CoPd (P-3m1), (10-10) surface, 4.5 Å film by vdW-DF2 (remark: doubtful: it includes the strain energy of another functional's geometry) => surface energy γ 1.22 J/m²
chalcopyrite copper aluminum telluride, (110) surface plane, 8.6 Å slab by revPBE (remark: doubtful: it includes the strain energy of another functional's geometry) => surface energy γ 0.29 J/m²
AuInTe2 (P3m1), (11-20) surface plane, 4.6 Å slab by PET-OMat-S (machine-learned potential) => surface energy γ 0.09 J/m²
chromium monophosphide (P63/mmc), (11-20) surface plane, 6.0 Å slab by LDA (remark: doubtful) => surface energy γ 2.30 J/m²
cubic SrF2 (Fm-3m), (111) surface, 16.6 Å film by GGA-PBEsol => surface energy γ 0.38 J/m²; vs observed: surface energy = 0.42 J/m² (single crystal, (111) face, cleavage)
GaAlO3 (R3c), (11-20) surface plane, 7.3 Å slab by PBE+D3 (remark: doubtful: it includes the strain energy of another functional's geometry) => surface energy γ 2.04 J/m²
Ti2CrN3 (Immm), (010) surface, 8.3 Å film by optB86b-vdW (remark: doubtful: it includes the strain energy of another functional's geometry) => surface energy γ 1.47 J/m²
ordered W0.5Mo0.5 (Cmmm), (100) surface plane, 7.9 Å slab by LDA (remark: doubtful: it includes the strain energy of another functional's geometry) => surface energy γ 4.28 J/m²